DFT results

[transition-state theory on rev-vdW-DF2//r2SCAN+rVV10] amorphous SiO2 surface bearing 4.1 OH groups per nm², tetrakis(tert-butoxo)hafnium adsorbed on a full inhibitor layer of butylphosphonic acid (bound by BuPO3H2 + OH* → PC4H10O3* + H2O; 3.4 per nm²), less one molecule per cell,, 1.45 nm² periodic slab, gas held at 10 Pa (remark: not checked against measurements; one patch of a glass that a learned potential made; the slab has a lower form; with estimated vibrations): common logarithm of the fraction of sites occupied by the intact molecule at equilibrium at 250 °C, disregarding reactions = -14.2